Within r²SCAN+U, the (100) surface of MgCo2O4 (Fd-3m) (on: cation) is found to have an adsorption energy of H2O on a metal or metalloid ion of -0.95 eV, an adsorption energy of NH3 on a metal or metalloid ion of -1.22 eV and an adsorption energy of H2O on a metal or metalloid ion less that of NH3 of 0.28 eV.
rhombohedral Bi3K4SbO12 (R3) was studied in r2SCAN, where its formation energy equals -1.41 eV per atom.
Within r2SCAN, Y4Ge3 (I-43d) is found to have a volume of 24.7 Å³ per atom.
Within r2SCAN, a (0001)-oriented hexagonal Cd3Nb4Ta5P6S6 surface (P-62m) is found to have a work function of 3.98 eV.